First-principles data

According to r2SCAN+D4, Na6OTe2 in P-3m1 has an energy of formation of -1.18 eV/atom.
According to PBEsol, CoRu₃Ag₆Cu₆ in Pm, No. 6 has an energy of formation of 0.29 eV/atom.
At the LDA level, an atomically thin sheet of In₄SeS₃ (remark: doubtful: it includes the strain energy of another functional's geometry) shows an energy of formation of -0.52 eV/atom.
According to HSE06+D3(BJ), Ag₂Au₂As₃PO₈ in Pm, No. 6 (remark: doubtful: it includes the strain energy of another functional's geometry) has an energy of formation of -0.74 eV/atom.